crystal  case  functional  remark  length of the new Si-F bond in the product [Å]  length of the new O-N bond in the product [Å]
a-SiO2 with a surface fluorine concentration of 4.1 at./nm²  etch step (*O)2SiF2 + FNO(g) → (*O)SiF3 + *ONO (FNO breaking the Si-O back bond), at the Si that starts bonded to F at 1.56, F at 1.58, O at 1.60 and O at 1.61 Å, whose 1.61 Å bond breaks, 1.45 nm² cell  r2SCAN+rVV10  one patch of a glass that a learned potential made; one site of one small amorphous model; the surface is metastable, as it has a lower form  1.57  1.66